First-principles data

1. LaCuGa$_2$Al intermetallic (space group Imm2), on the lattice of LaPtGa2Al: PBEsol ρ(300 K) 18.7 micro-ohm cm
2. rubidium zinc scandium bromide (RbZnScBr$_6$) (space group P312): PBEsol (remark: doubtful) electron effective mass m* 1.05 mₑ
3. cobalt antimonide (CoSb$_2$) (space group I4/mcm): LDA (remark: without LO-TO splitting) top zone-centre optical mode 167 1/cm
4. NbMoPd intermetallic (space group P4/nmm), -2% biaxial strain in the (001) plane: LAK average DOS within approximately ±0.2 eV of the Fermi level 0.579 states/eV per atom